- MoH2(EtCp)2 adsorbed on Mo(110) precovered with 9.1 H per nm², 1.75 nm² cell: optB88-vdW//rev-vdW-DF2 (remark: the same calculation in rev-vdW-DF2 missed its lab check on clean surfaces; an adsorbate's ring lies on the surface, and has nearly left its metal) adsorption energy (negative if bound) -4.23 eV
- adsorbed H2 on Ir(211) with preadsorbed O at 9.1 atoms/nm², simulation cell of 1.09 nm² in the surface plane: optB88-vdW//rev-vdW-DF2 (remark: the same calculation in rev-vdW-DF2 missed its lab check on clean surfaces; a pose with a barely broken bond is lower; an adsorbed state may be short-lived; the layer has a lower arrangement that the search missed; the search may have missed a lower arrangement of the layer) adsorption energy (negative if bound) -0.12 eV
- EtOH adsorbed on Si(111), with one OH on each top Si atom, coverage 0.87 × 10¹⁴ cm⁻², molecular state: ωB97M-V//r2SCAN+rVV10 (remark: not checked against measurements; an idealized termination) adsorption energy (negative if bound) -0.79 eV
- O3 adsorbed on bare monoclinic ZrO2(001), coverage 0.93 per nm², intact: rev-vdW-DF2//r2SCAN+rVV10 (remark: the surface is metastable, as it has a lower form; at best metastable, as a reacted form is lower in r2SCAN+rVV10; a bond of the surface opens) adsorption energy (negative if bound) -1.39 eV
- Ru(acac)3 on the Al-covered Ru(0001) surface (Al coverage 13.2 nm⁻²), 1.59 nm² cell, acac: acetylacetonate: rev-vdW-DF2 (remark: this method missed its lab check on clean surfaces; the surface itself rearranges; the search may have missed a lower arrangement of the layer) adsorption energy (negative if bound) -2.59 eV, change in adsorption energy from the clean surface (positive if weaker) 0.57 eV
- SiCl4 adsorbed on Ru/Si-terminated CsCl-type RuSi(110) precovered with 3.1 PF3 per nm², simulation cell of 0.97 nm² in the surface plane: RPBE//rev-vdW-DF2 (remark: the same calculation in rev-vdW-DF2 missed its lab check on clean surfaces) adsorption energy (negative if bound) 0.30 eV, change in adsorption energy from the clean surface (positive if weaker) -0.10 eV
- CH3F adsorbed on Al/Cu-terminated η2-CuAl (001) (b < c < a axis convention): rev-vdW-DF2 (remark: this method missed its lab check) adsorption energy (negative if bound) -0.38 eV, formation energy (against CH4(g), HF(g) and H2(g)) 0.74 eV
- O2 on the α-Al2O3(0001) facet, hydroxylated with 5.1 terminal and 5.1 bridging OH per nm², coverage 0.73 × 10¹⁴ cm⁻², molecular state: ωB97M-V//r2SCAN+rVV10 (remark: not checked against measurements) adsorption energy (negative if bound) -0.10 eV
- HCN adsorbate on D0₂₃-type ZrAl3(110), Al termination: r2SCAN+rVV10//rev-vdW-DF2 (remark: the same calculation in rev-vdW-DF2 missed its lab check) adsorption energy (negative if bound) -1.89 eV, formation energy (against CH4(g), NH3(g) and H2(g)) 1.69 eV
- SiCl4 adsorbed on Si-terminated Mo3Si(110) precovered with 4.4 Cl per nm², 1.35 nm² cell: r2SCAN+rVV10//rev-vdW-DF2 (remark: the same calculation in rev-vdW-DF2 missed its lab check on clean surfaces) adsorption energy (negative if bound) -0.58 eV
- Cu(P(CH3)3)(acac) adsorbed on Al-terminated θ-CuAl2(001) precovered with 10.9 Al per nm², 1.83 nm² cell, acac: acetylacetonate: RPBE//rev-vdW-DF2 (remark: the same calculation in rev-vdW-DF2 missed its lab check on clean surfaces; the surface itself rearranges; an adsorbed state may be short-lived; it may split as it lands) adsorption energy (negative if bound) -1.08 eV
- ZrF3 adsorbed on Si-terminated ZrSi2(021) (c < a < b): r2SCAN+rVV10//rev-vdW-DF2 (remark: the same calculation in rev-vdW-DF2 missed its lab check) adsorption energy (negative if bound) -3.27 eV, formation energy (against Zr(s), HF(g) and H2(g)) -6.72 eV
- Al(N(CH3)2)3 adspecies on the (110) surface of Al/Ru-terminated RuAl: rev-vdW-DF2 (remark: this method missed its lab check) adsorption energy (negative if bound) -2.96 eV, formation energy (against Al(s), CH4(g), NH3(g) and H2(g)) 2.01 eV
- CHCOH adsorbate on Rh(100): optB88-vdW//rev-vdW-DF2 (remark: the same calculation in rev-vdW-DF2 missed its lab check) adsorption energy (negative if bound) -3.88 eV, formation energy (against CH4(g), H2O(g) and H2(g)) 1.55 eV
- acetylacetone (enol) adsorbed on bare tetragonal W2N(001), of the β-Mo2N type, coverage 0.68 × 10¹⁴ cm⁻², molecular state: r2SCAN+rVV10 (remark: this method missed its lab check; the surface is metastable, as it has a lower form) adsorption energy (negative if bound) -3.91 eV
- EtSH adsorbed on bare WC(0001), ending in W, coverage 1.14 × 10¹⁴ cm⁻², molecular state: rev-vdW-DF2 (remark: the same calculation in r2SCAN+rVV10 missed its lab check; at best metastable, as a reacted form is lower in r2SCAN+rVV10) adsorption energy (negative if bound) -1.72 eV
- Al(CH3)3 adsorbed on Al/Ni-terminated NiAl(110) precovered with 3.0 (EtCp) per nm², 1.64 nm² cell: optB88-vdW//rev-vdW-DF2 (remark: the same calculation in rev-vdW-DF2 missed its lab check on clean surfaces; it may split as it lands) adsorption energy (negative if bound) -0.94 eV
- CH4 adsorbed on bare anatase TiO2(001), coverage 0.78 per nm², intact: ωB97M-V//r2SCAN+rVV10 (remark: the real surface's reconstruction is left out; the surface is metastable, as it has a lower form) adsorption energy (negative if bound) -0.21 eV
- SiH2I2 adsorbed on Co/Si-terminated CoSi(100) precovered with 3.2 Me-amd per nm², 1.56 nm² cell, Me-amd: N,N'-dimethylacetamidinate: rev-vdW-DF2 (remark: this method missed its lab check on clean surfaces; it may split as it lands; the layer has a lower arrangement that the search missed) adsorption energy (negative if bound) -0.58 eV
- IrCl(CO)3 adsorbed on Si-terminated IrSi(011) (axes b < a < c) precovered with 3.8 N(CH3)2 per nm², simulation cell of 1.57 nm² in the surface plane: rev-vdW-DF2 (remark: this method missed its lab check on clean surfaces; it may split as it lands) adsorption energy (negative if bound) -2.30 eV
- SiH3Cl adsorbate on the Si termination of TiSi2(111) (C54 structure) with an existing fluorine adlayer of 15.4 atoms nm⁻², simulation cell of 1.36 nm² in the surface plane: rev-vdW-DF2 (remark: this method missed its lab check on clean surfaces; the surface itself rearranges; the layer rearranges into a lower form than its reference; the layer has a lower arrangement that the search missed; may include a further rebuilding of the surface) adsorption energy (negative if bound) -0.26 eV
- TaCl5 adsorbed on bare monoclinic HfO2(001), coverage 0.95 per nm², intact: r2SCAN+rVV10 (remark: not checked against measurements; the surface is metastable, as it has a lower form; at best metastable, as a reacted form is lower in r2SCAN+rVV10) adsorption energy (negative if bound) -3.53 eV
- acetylacetone (enol) adsorbed on a free monolayer of MoSe2, coverage 0.66 × 10¹⁴ cm⁻², molecular state: ωB97M-V//r2SCAN+rVV10 (remark: not checked against measurements) adsorption energy (negative if bound) -0.64 eV
- atomic Cl adsorbed on Si-terminated PtSi(011) (axes b < a < c) precovered with 3.8 CH2CHCH2 per nm², simulation cell of 1.58 nm² in the surface plane: optB88-vdW//rev-vdW-DF2 (remark: the same calculation in rev-vdW-DF2 missed its lab check on clean surfaces) adsorption energy (negative if bound) -3.73 eV, change in adsorption energy from the clean surface (positive if weaker) 0.06 eV
- SiH3(NMe2) adsorbed on α-cristobalite SiO2(101) with 4.9 OCH3 per nm², coverage 0.61 per nm², intact: ωB97M-V//r2SCAN+rVV10 (remark: not checked against measurements; at best metastable, as a reacted form is lower in r2SCAN+rVV10) adsorption energy (negative if bound) -0.49 eV
- atomic Cl adsorbed on Si-terminated CoSi2(111) precovered with 1.3 iPr-amd per nm², 1.49 nm² cell, iPr-amd: N,N'-diisopropylacetamidinate: rev-vdW-DF2 (remark: this method missed its lab check on clean surfaces) adsorption energy (negative if bound) -3.39 eV
- Al(CH3)3 adsorbate on the CoAl(110) slab with mixed Al–Co termination and a pre-existing Cl adlayer of 6.6 atoms/nm², simulation cell of 0.91 nm² in the surface plane: optB88-vdW//rev-vdW-DF2 (remark: the same calculation in rev-vdW-DF2 missed its lab check on clean surfaces) adsorption energy (negative if bound) -0.62 eV
- SiH3CH3* on Si-terminated TaSi2(10-12) precovered with 11.8 Si*/nm², simulation cell of 1.53 nm² in the surface plane: r2SCAN+rVV10//rev-vdW-DF2 (remark: the same calculation in rev-vdW-DF2 missed its lab check on clean surfaces) adsorption energy (negative if bound) -0.40 eV
- CH3CHCH2 adsorbate on Pt(111): rev-vdW-DF2 (remark: this method missed its lab check) adsorption energy (negative if bound) -1.50 eV, formation energy (against CH4(g) and H2(g)) 1.34 eV
- Si(OEt)4 adsorbed on a free monolayer of WS2, coverage 0.72 per nm², intact: RPBE-D3//r2SCAN+rVV10 (remark: not checked against measurements) adsorption energy (negative if bound) -0.83 eV
- SiMe3(NMe2) adsorbed on amorphous Si3N4 with 4.3 F and 4.3 NH per nm², coverage 0.86 × 10¹⁴ cm⁻², molecular state: r2SCAN+rVV10 (remark: not checked against measurements; one small patch, and a learned potential made the glass; the surface is metastable, as it has a lower form) adsorption energy (negative if bound) -0.76 eV
- Si2H6* on Si-terminated NbSi2(10-12) precovered by CH3* at 7.8 nm⁻², simulation cell of 1.53 nm² in the surface plane: rev-vdW-DF2 (remark: this method missed its lab check on clean surfaces; the surface itself rearranges; an adsorbed state may be short-lived; it may split as it lands; may include a further rebuilding of the surface) adsorption energy (negative if bound) -0.27 eV